DFT results

compound	space group	case	method	remark	result
NbIr3	P63/mmc, hexagonal	-	mBEEF	doubtful	electronic DOS in a window of about ±0.2 eV centered on the Fermi energy 0.313 states/eV per atom
MgSnNi2	Fm-3m	-	DFT (LDA)	-	electronic DOS in a window of about ±0.2 eV centered on the Fermi energy 0.465 states/eV per atom; average vF 6.844 10⁵ m/s
Rh3Sn	Pm-3m, cubic	-	rSCAN	-	electronic DOS in a window of about ±0.2 eV centered on the Fermi energy 0.936 states/eV per atom; average vF 3.520 10⁵ m/s; ΔE relative to P63/mmc 21.16 meV per atom
CaSn2Bi	P4/mmm, tetragonal	-	DFT (r2SCAN)	-	electronic DOS in a window of about ±0.2 eV centered on the Fermi energy 0.514 states/eV per atom
Ca2SiAl	Cmcm	-	DFT (LDA)	-	electronic DOS in a window of about ±0.2 eV centered on the Fermi energy 0.517 states/eV per atom
Ni5Al3	Cmmm, orthorhombic	-	HSE12s	-	electronic DOS in a window of about ±0.2 eV centered on the Fermi energy 0.302 states/eV per atom
Ru5Ga	Cmmm, orthorhombic	-	hybrid DFT (HSE06)	-	electronic DOS in a window of about ±0.2 eV centered on the Fermi energy 0.882 states/eV per atom
FeTaF6	Fm-3m	-2% uniaxial strain along [001]	PBEsol+SOC	-	electronic DOS in a window of about ±0.2 eV centered on the Fermi energy 0.582 states/eV per atom; maximum local spin moment 3.423 μB; magnitude of the largest atomic orbital magnetic moment 0.159 μB
ZnLa2	C2/c, monoclinic	using the MgLa2 cell parameters	DFT-PBEsol	-	electronic DOS in a window of about ±0.2 eV centered on the Fermi energy 1.291 states/eV per atom; direction-averaged Drude plasma frequency 3.046 eV; (ρλ)_avg over directions 17.03 10⁻¹⁶ Ω m²
Pd3Bi	Pmmn	on the lattice of Pd3Sn	r2SCAN+rVV10	-	electronic DOS in a window of about ±0.2 eV centered on the Fermi energy 0.507 states/eV per atom
ZrNbN2	Pmmn, orthorhombic	-	DFT (r2SCAN)	-	electronic DOS in a window of about ±0.2 eV centered on the Fermi energy 0.399 states/eV per atom
W2Mo	P4/mmm, tetragonal	-	mBEEF	-	electronic DOS in a window of about ±0.2 eV centered on the Fermi energy 0.473 states/eV per atom
Sn5Si	P-62m, hexagonal	-	rev-vdW-DF2	doubtful	electronic DOS in a window of about ±0.2 eV centered on the Fermi energy 0.524 states/eV per atom
WGe	P213	-	DFT (LDA)	-	electronic DOS in a window of about ±0.2 eV centered on the Fermi energy 0.606 states/eV per atom
Hf3TaC2N2	Cmmm, orthorhombic	-	LAK	-	electronic DOS in a window of about ±0.2 eV centered on the Fermi energy 0.261 states/eV per atom
Ti4RhPd	P4/mmm, tetragonal	(001) in-plane biaxial strain of -1%	SCAN	-	electronic DOS in a window of about ±0.2 eV centered on the Fermi energy 0.601 states/eV per atom